{"compound": "Sr2RuSnO6 (strontium ruthenium tin oxide)", "space_group": "#87", "method": "DFT (r2SCAN)", "remark": "doubtful: it includes the strain energy of another functional's geometry", "heat of formation [eV per atom]": -2.2}
{"compound": "PbSnSe2Te", "system": "freestanding sheet", "method": "MACE-MPA-0 (machine-learned potential)", "remark": "doubtful: it includes the strain energy of another functional's geometry", "heat of formation [eV per atom]": -0.3}
{"compound": "intermetallic Ru2Cu3Al3", "space_group": "#187", "method": "SevenNet-l3i5 (machine-learned potential)", "heat of formation [eV per atom]": -0.2}
{"compound": "scheelite RbO4I", "method": "MACE-MPA-0 (machine-learned potential)", "heat of formation [eV per atom]": -0.9}
{"compound": "CaSnO2 (calcium tin oxide)", "space_group": "#99", "method": "DFT (LDA)", "remark": "doubtful: it includes the strain energy of another functional's geometry", "heat of formation [eV per atom]": -2.2}
{"compound": "HgCr2S4", "space_group": "Fd-3m", "method": "DFT-PBEsol", "remark": "doubtful: it includes the strain energy of another functional's geometry", "heat of formation [eV per atom]": -0.6}
{"compound": "LiTiO3 (lithium titanium oxide)", "space_group": "#99", "method": "DFT-PBE", "heat of formation [eV per atom]": -2.2}
{"compound": "ordered ZrS1.5Se0.5", "space_group": "#156", "method": "DFT (r2SCAN)", "remark": "doubtful: it includes the strain energy of another functional's geometry", "heat of formation [eV per atom]": -1.7}
{"compound": "ordered CdSe0.8Te0.2", "space_group": "#119", "method": "PET-MAD-S 1.6 (machine-learned potential)", "heat of formation [eV per atom]": -0.7}
{"compound": "intermetallic Pd3In5Al", "space_group": "#156", "method": "MACE-MPA-0 (machine-learned potential)", "heat of formation [eV per atom]": -0.4}
{"compound": "ferroelectric orthorhombic HfO2", "method": "DFT (LDA)", "remark": "doubtful: it includes the strain energy of another functional's geometry", "heat of formation [eV per atom]": -4.0, "experiment": "HfO2 (monoclinic, P21/c): formation enthalpy -1144.7 kJ/mol (298 K)"}
{"compound": "InAlAsBi", "space_group": "#25", "method": "PET-OMat-S (machine-learned potential)", "heat of formation [eV per atom]": -0.1}
{"compound": "In4TeSeS2", "space_group": "#156", "method": "PBE+D3(BJ)", "heat of formation [eV per atom]": -0.5}
{"compound": "SnHfSe4 (tin hafnium selenide)", "space_group": "#65", "method": "revTPSS", "remark": "doubtful: it includes the strain energy of another functional's geometry", "heat of formation [eV per atom]": -0.7}
{"compound": "AuTlAsCl", "space_group": "P3m1", "method": "PBE+rVV10L", "remark": "doubtful: it includes the strain energy of another functional's geometry", "heat of formation [eV per atom]": -0.1}
{"compound": "clinopyroxene MgGeO3", "space_group": "C2/c", "method": "MACE-MPA-0 (machine-learned potential)", "heat of formation [eV per atom]": -2.3, "experiment": "MgGeO3 (phase not stated): formation enthalpy -1208.3 kJ/mol (298 K)"}
{"compound": "Ti4C3Si MAX phase", "method": "PET-MAD-S 1.6 (machine-learned potential)", "heat of formation [eV per atom]": -1.0}
{"compound": "intermetallic Pt2CuHg", "space_group": "#225", "method": "DFT (LDA)", "remark": "doubtful: it includes the strain energy of another functional's geometry", "heat of formation [eV per atom]": 0.0}
{"compound": "In2GaSb2As", "space_group": "#44", "method": "PET-OMAD-S (machine-learned potential)", "heat of formation [eV per atom]": -0.1}
{"compound": "Ti4GeSi", "space_group": "P-6m2", "method": "DFT-PBEsol", "remark": "doubtful: it includes the strain energy of another functional's geometry", "heat of formation [eV per atom]": -0.7}
{"compound": "NdNi3C", "space_group": "Pm-3m", "method": "SevenNet-l3i5 (machine-learned potential)", "heat of formation [eV per atom]": -0.1}
{"compound": "WMoS2Te2", "space_group": "#187", "method": "r2SCAN+rVV10", "heat of formation [eV per atom]": -0.5}
{"compound": "IrPd3", "space_group": "P-6m2", "method": "SevenNet-l3i5 (machine-learned potential)", "heat of formation [eV per atom]": 0.1}
{"compound": "mariinskite (BeCr2O4)", "method": "PBE+U", "heat of formation [eV per atom]": -2.6}
{"compound": "In2GaAs3 (indium gallium arsenide)", "space_group": "#119", "method": "DFT-PBEsol", "heat of formation [eV per atom]": -0.2}
{"compound": "intermetallic Zr5AgSn3", "space_group": "#193", "method": "DFT (r2SCAN)", "heat of formation [eV per atom]": -0.6}
{"compound": "ordered Sn0.25Ge0.375Si0.375", "space_group": "#6", "method": "DFT (r2SCAN)", "heat of formation [eV per atom]": 0.1}
{"compound": "V6GeAl", "space_group": "#200", "method": "DFT-PBE", "remark": "doubtful: it includes the strain energy of another functional's geometry", "heat of formation [eV per atom]": -0.2}
{"compound": "As2Sn2O7", "space_group": "#227", "method": "r2SCAN+D3(BJ)-ATM", "heat of formation [eV per atom]": -1.2}
{"compound": "zinc-blende CuI", "method": "PET-OMat-S (machine-learned potential)", "remark": "doubtful: it includes the strain energy of another functional's geometry", "heat of formation [eV per atom]": -0.2, "experiment": "formation enthalpy -67.8 kJ/mol (marshite, 298 K)"}
{"compound": "intermetallic AuNi2Sn", "space_group": "#40", "method": "SevenNet-l3i5 (machine-learned potential)", "heat of formation [eV per atom]": -0.1}
{"compound": "TiHf3Se4Te4", "space_group": "#156", "method": "PBE+D3(BJ)", "heat of formation [eV per atom]": -1.0}